Calculated properties

Task: estimate the HSE06 hybrid DFT result for a single N-for-S substitution in a freestanding 2H-MoS2 monolayer strained in plane to εxx = εyy = −2% (remark: such sites, shapes and spins missed their lab check).
Answer: net spin moment (charge -1) 0.0 μB, distance from the N atom to its nearest neighbour, Mo (charge -1) 1.99 Å and Bader charge of the N atom (charge -1) -1.17 e

Q: What does r2SCAN meta-GGA give for an O atom (bonded to 4 In; 2.99 Å from the defect) at an O vacancy holding one H (charge -1; as H on metal; the missing O was bonded to 2 In and 1 Ga; nearest metals In at 1.7 Å, In at 1.8 Å, In at 2.1 Å, In at 3.0 Å and In at 3.6 Å) in amorphous indium gallium zinc oxide with an atomic ratio of In:Ga:Zn = 4:1:1 (remark: not checked against measurements; a learned potential made the glass; it may ionize in a larger cell; metals trap two of the electrons, and in HSE06 such forms are almost never as stable as charge +1; without the cell's charged background, about 0.2 eV higher per unit of positive charge; with the core hole its sign may differ)?
A: The initial-state O 1s binding-energy shift (relative to its element's mean in the defect-free film) is 0.12 eV and the initial-state O 1s binding-energy shift (relative to the same atom without the defect) is -0.07 eV.

Q: What does r2SCAN meta-GGA give for a Ga atom (bonded to 4 O; 3.64 Å from the defect) at an O vacancy (charge 0; the missing O was bonded to 1 In and 2 Ga; nearest metals In at 1.6 Å, Ga at 1.6 Å, Ga at 2.5 Å, Ga at 3.3 Å and Ga at 3.6 Å) in amorphous InGaZnO4 of low density (4.75 g/cm³) (remark: not checked against measurements; a learned potential made the glass; includes a lasting rearrangement of the glass; with the core hole its sign may differ)?
A: The initial-state Ga 1s binding-energy shift (relative to its element's mean in the defect-free film) is -0.27 eV and the initial-state Ga 1s binding-energy shift (relative to the same atom without the defect) is -0.13 eV.

Task: estimate the HISS result for the (Hf_{Si} + V_{O}) complex in quartz (SiO2) (P3221, trigonal) (M_tot = 1 μ_B at q = +1, M_tot = 0 μ_B at q = 0) (remark: one charge is never the lowest (negative U); such barriers missed their lab check, and real ones can be far lower).
Answer: classical capture barrier from the configuration-coordinate curves (hole capture at charge 0) 0.60 eV and Marcus capture barrier (hole capture at charge 0) 0.40 eV

Q: What does HSE06 ΔSCF on r2SCAN+rVV10 geometries give for a B atom (in BCl; bonded to Cl, and to 2 O of the surface) of the adsorbed product of the step O-H* + O-BCl2* → (O)2BCl* + HCl (earlier: BCl3 binds at O-H and loses Cl as HCl) on surface-hydroxylated (0001) α-Al2O3 (areal density of bridging OH = 15.3 nm⁻²) (surface coverage 0.73 nm⁻²) (remark: not checked against measurements; the product may have lower forms)?
A: The core-level B 1s binding-energy shift (relative to B bonded to 3 Cl in gaseous BCl3) is -3.32 eV.

Task: estimate the transition-state theory on r2SCAN+rVV10 result for the reaction Ge-O + HF → Ge-F + H-O of one molecule with one Ge-O bond in GeO2 (amorphous) (single site chosen for a low-energy product: bond length 1.77 Å, Ge under attack with 4 O neighbors, departing O with 2 Ge neighbors and a bond angle of 114°) (remark: not checked against measurements; a learned potential made the glass; may be several orders of magnitude too high; no tunnelling or back reaction).
Answer: log10 of the rate constant in s⁻¹ (once the molecule is beside the bond, 25 °C) 5.4 and log10 of the rate per bond in s⁻¹ (in equilibrium with the gas at 1 bar, 25 °C) 4.9

Task: estimate the DFT (PBEsol) result for rock salt Al0.75Sc0.25N with B on 4.17% of the cation sites (stress-free, one quasi-random Al34Sc12B2N48 cell) (remark: not checked against measurements).
Answer: lattice constant a 4.176 Å

Task: estimate the a mean-field microkinetic model on rev-vdW-DF2 (worse than guessing on published processes) result for thermal ALD of Mo on Mo(110) using Mo(CH2CHCHCH2)3 and O2 (doses: 10 Pa for 2 s then 100 Pa for 10 s, with 5 s purges) (remark: this model missed its lab check; depends on steps whose barriers are unknown; the precursor already loosens a ligand as it lands; the model has no sink for the precursor's carbon, so any that stays limits growth; saturation is unsure, as dense layers rebuild the surface; no growth of Mo, with solid MoO2 favoured; that may be false, as this functional puts deposition too far uphill; not yet steady).
Answer: net Mo growth per cycle (100 °C) 0.00 atoms/nm²

Task: estimate the rev-vdW-DF2//r2SCAN+rVV10 result for the reaction GeH2(g) + Cl* → GeH2Cl* (insertion in a surface bond) at a surface Ge atom next to Ge on Cl-covered Si(001)-2×1 (2.36 nm² cell) (remark: not checked against measurements; a barrierless path may exist).
Answer: activation barrier (from the adsorbed state) 0.02 eV, transition-state energy (relative to the separated reactants) -0.49 eV, reverse barrier 1.55 eV and overall barrier (largest rise from any state to a later one) 0.02 eV

Task: estimate the HISS result for SiO2 on Ge(001) (interface-1) (remark: one small model of the interface; the same calculation in HSE06 missed its lab check).
Answer: valence band offset (VBM of Ge less that of amorphous SiO2) 3.91 eV and conduction band offset (CBM of amorphous SiO2 less that of Ge) 3.70 eV

Task: estimate the HSE06 on r2SCAN+rVV10 geometries result for the 180° domain wall on (100) in polar orthorhombic (Pca21) HfO2 (with the tetragonal pattern kept and the polar layers shifted by half a cell, strained across the polar axis by 0% along a and -3% along b) (remark: not checked against measurements).
Answer: computed band gap (of a single domain, on the supercell's k-mesh) 6.1 eV, computed band gap (with the walls, on the supercell's k-mesh) 6.1 eV, valence band edge relative to a single domain's 0.00 eV and conduction band edge relative to a single domain's 0.02 eV

Q: What does a collision-limit estimate on ωB97M(2)//PBE0-D3(BJ) give for the gas-phase reaction GeH3(OEt) → GeH3 + OEt (remark: not checked against measurements)?
A: The log10 of an upper bound on the high-pressure rate constant in s⁻¹ (200 °C) is -21.7, the log10 of an upper bound on the high-pressure rate constant in s⁻¹ (300 °C) is -14.5 and the log10 of an upper bound on the high-pressure rate constant in s⁻¹ (400 °C) is -9.6.

Task: estimate the rev-vdW-DF2 result for CH2C(O)O* → CH2CO* + O* on Pt(111).
Answer: C-O distance in the transition state (breaking bond) 1.82 Å, magnitude of the transition state's imaginary frequency (rigid slab) 332 cm-1, net Bader charge on the adsorbate in the transition state -0.55 e and zero-point correction to the forward barrier -0.07 eV

Task: estimate the harmonic transition-state theory on RPBE//rev-vdW-DF2 result for N2H4* → 2 NH2* on acac-precovered Rh(111) (1.3 acac/nm²) (1.57 nm² cell, acac: acetylacetonate).
Answer: log10 of the forward rate constant in s⁻¹ (200 °C) 9.5, log10 of the forward rate constant in s⁻¹ (300 °C) 10.2, log10 of the forward rate constant in s⁻¹ (400 °C) 10.8 and log10 of the backward rate constant in s⁻¹ (300 °C, per site at unit coverages) 0.3

Q: What does r2SCAN+rVV10 give for iPrOH adsorbed on bare monoclinic ZrO2(-111) (undissociated, 0.75 molecules/nm²)?
A: The adsorption energy (negative if bound) is -1.56 eV.

Task: estimate the r2SCAN meta-GGA result for a vacancy on the Al sublattice at the Ca-terminated (311) facet of Al2Ca (C15) (most stable termination, unreconstructed) (remark: this method missed its lab check on pure metals' adatoms; a lower path may exist; this ideal face wouldn't be stable in equilibrium).
Answer: migration barrier (across [0-11]) 1.75 eV and activation energy of diffusion, formation plus migration (across [0-11], stoichiometric crystal at 300 °C) 2.01 eV

Task: estimate the ωB97X-D3(BJ) result for gaseous Al(O)Me⁻ (doublet, anion of: methyloxoaluminium).
Answer: Al-O distance 1.639 Å, Al-C distance 2.021 Å and C-Al-O angle 128 degrees

Task: estimate the harmonic transition-state theory on optB88-vdW//rev-vdW-DF2 result for the reaction SiH2OC(CH3)(CHC(CH3)(O))* → SiHOC(CH3)(CHC(CH3)(O))* + H* on Ru(10-11) (remark: the same calculation in rev-vdW-DF2 missed its lab check on barriers; no saddle, as the path falls straight to the products; a reactant or product has no intact minimum; further bonds break past the saddle).
Answer: log10 of the backward rate constant in s⁻¹ (300 °C, per site at unit coverages) 12.9

Task: estimate the DFT (PBEsol) result for the band of the Mo-N stretch of N bonded to Mo and Si (mixed with the Si-N stretch of N bonded to Mo and Si; one mode per cell) at the reacting site after the step N-MoCl4* + NH3 → N-MoCl3(NH2)* + HCl (earlier: MoCl5 binds at N-H and loses Cl as HCl; one surface proton had also moved) on NH2/NH-terminated β-Si3N4(0001) (6.0 NH2 nm⁻², 6.0 NH nm⁻²) (computational cell 1.5 nm² in area) (remark: the product may have lower forms).
Answer: mean length of the stretching bonds 1.759 Å

Q: What does harmonic transition-state theory on r2SCAN+rVV10//rev-vdW-DF2 give for the reaction Al(CH3)3I* + TiI3* → Al(CH3)2I* + Ti(CH3)I3* on Al-terminated Al3Ti(110) (remark: the same calculation in rev-vdW-DF2 missed its lab check on barriers; an adsorbate has partly split; may include the slab's own magnetism; only an estimate, as no saddle converged)?
A: The log10 of the backward rate constant in s⁻¹ (300 °C, per site at unit coverages) is 5.4.

Task: estimate the scalar-relativistic ωB97M-V result for the lutetium–thallium neutral-atom pair in isolation (head-on impact, CM-frame energies, lowest electronic state obtained) (remark: not checked against measurements).
Answer: distance of closest approach (at 300 eV) 1.014 Å, distance of closest approach (at 1000 eV) 0.773 Å and distance of closest approach (at 3000 eV) 0.585 Å

Task: estimate the HSE06 hybrid DFT result for W_{i} in Si2ON2 (Cmc21, orthorhombic) (Δμi = 0 for all elements, relative to the elemental phases) (remark: a lower state may be missing; a hybrid suits this metal reservoir poorly; not checked against measurements).
Answer: formation energy with Fermi level at valence band top (charge -1) 12.11 eV, formation energy with Fermi level at valence band top (charge -2) 17.48 eV, formation energy with Fermi level at valence band top (charge -3) 23.05 eV and formation energy with Fermi level at valence band top (charge -4) 29.62 eV

Q: What does B3LYP-D4/C-PCM give for the second intermediate in the aqueous cleavage of the Ge-H bond of GeH(GeH3)F-H (a cluster model of germanium) by OH⁻ (3 further explicit waters, etchant at 1 mol/L, associative path; at this point: with the bond broken and a new group on the center)?
A: The Ge-H distance (bond to the leaving group) is 3.420 Å, the Ge-O distance (new bond) is 1.784 Å and the angle between the new bond and the bond to the leaving group is 40 degrees.

Q: What does RPBE give for P substituting for Co at the coincidence interface of Si-terminated CoSi2(111) with Ru(0001) (1 solute per 0.86 nm², 7:13 surface unit cell match, twist angle 5.2°, Ru strain 2% and 2%) (remark: the same calculation in r2SCAN missed its lab check; an idealized interface, with no sites tried inside the Ru; the conductor would break within itself first)?
A: The Rice-Wang change in the work of separation per solute atom (negative if embrittling) (solute on the Ru fracture surface) is -1.24 eV.